We ran r²SCAN+rVV10 on CCuNbO5 (P1) and found that its density is 3.69 g/cm³, its E_compound − E_competing phases is 72 meV atom⁻¹ and its E_coh per atom is 5.95 eV per atom. When the (331) facet of Co3MoN4 (P-43m) is calculated with DFT-r2SCAN, the surface formation energy is 1.56 J m⁻². We ran DFT-r2SCAN on Si2VW (Pmn2_1) and found that its net magnetization is 0.00 Bohr magnetons per atom. We ran DFT-r2SCAN on ThZr3Pt4 (Pmma) and found that its bulk modulus B is 162 GPa.